crystal  case  functional  remark  desorption energy of the volatile etch product [eV]
HfF4(100) surface  reaction Hf(py)2* + 4 F* → Hf vacancy + HfF4(py)2(g) (py = pyridine) at a top Hf atom (originally bonded to 6 F), A = 1.52 nm² per surface cell  RPBE//r2SCAN+rVV10  not checked against measurements; a state may be metastable  0.08
clean TiO2(110) (rutile)  reaction Ti(acac)4* + 4 H* (on O) → Ti vacancy holding 4 H + Ti(acac)4(g) at a top Ti atom (originally bonded to 5 O), A = 1.15 nm² per surface cell  rev-vdW-DF2//r2SCAN+rVV10  not checked against measurements; a state may be metastable; crowded by its periodic images; sensitive to the slab's thickness  2.41
fluorinated monoclinic HfO2(-111), with 18.3 F per nm²  reaction HfI* + 3 F* → Hf vacancy + HfF3I(g) at a top Hf atom (originally bonded to already come out onto the surface, 6.3 Å from its site, and has 6 F), in a rebuilt form of the surface, 1.31 nm² cell  HSE06-D3(BJ)//r2SCAN+rVV10  not checked against measurements; the surface has many rebuilt forms, and lower ones may exist; the surface is metastable, as it has a lower form  2.63
ScF3(100) (5-fold-coordinated site)  reaction Sc(acac)3* → Sc vacancy + Sc(acac)3(g) at a top Sc atom (originally bonded to 5 F), A = 1.62 nm² per surface cell  ωB97M-V//r2SCAN+rVV10  not checked against measurements; a state may be metastable; includes a rearrangement of the surface; the vacancy's form may be peculiar to r2SCAN+rVV10  3.05
AlF3 (amorphous)  reaction Al(acac)2* + F* → Al vacancy + AlF(acac)2(g) at a top Al atom (originally bonded to 5 F), A = 1.39 nm² per surface cell  rev-vdW-DF2//r2SCAN+rVV10  not checked against measurements; crowded by its periodic images; one site of one small amorphous model  3.69
ZnF2(110) surface  reaction Zn(HCOO)* + F* → Zn vacancy + ZnF(HCOO)(g) at a top Zn atom (originally bonded to 5 F), A = 1.65 nm² per surface cell  RPBE//r2SCAN+rVV10  not checked against measurements  1.83
MgCl2(10-14) surface  reaction MgI2* → Mg vacancy + MgI2(g) at a top Mg atom (originally bonded to 5 Cl), A = 1.56 nm² per surface cell  rev-vdW-DF2//r2SCAN+rVV10  not checked against measurements  2.63
MgO (100) surface, no adsorbates  reaction Mg(HCOO)2* + 2 H* (on O) → Mg vacancy holding 2 H + Mg(HCOO)2(g) at a top Mg atom (originally bonded to 5 O), A = 1.41 nm² per surface cell  ωB97M-V//r2SCAN+rVV10  not checked against measurements; a state may be metastable  3.09